{"compound": "KBOC", "space_group": "#160", "method": "r2SCAN+rVV10", "cohesive energy E_coh [eV per atom]": 6.11}
{"compound": "filled skutterudite LaP12Ru4", "method": "r2SCAN+rVV10", "cohesive energy E_coh [eV per atom]": 5.12}
{"compound": "rocksalt europium selenide", "method": "r2SCAN", "cohesive energy E_coh [eV per atom]": 4.71, "expt.": "cohesive energy 861.8 kJ/mol, or 4.466 eV per atom (atomisation enthalpy at 298.15 K, weighted average of three measurements, Knudsen effusion mass spectrometry)"}
{"compound": "phase II cesium nitrate", "method": "r2SCAN", "cohesive energy E_coh [eV per atom]": 3.87}
{"compound": "Sc5Sn3", "space_group": "#193", "method": "r2SCAN", "cohesive energy E_coh [eV per atom]": 4.47}
{"compound": "bcc potassium", "method": "r2SCAN+rVV10", "cohesive energy E_coh [eV per atom]": 0.92, "expt.": "cohesive energy 90 kJ/mol"}
{"compound": "Ba2YTaO6", "space_group": "Fm-3m", "method": "r2SCAN", "cohesive energy E_coh [eV per atom]": 6.80}
{"compound": "S11Ta2Tl4", "space_group": "#2", "method": "r2SCAN", "cohesive energy E_coh [eV per atom]": 3.99}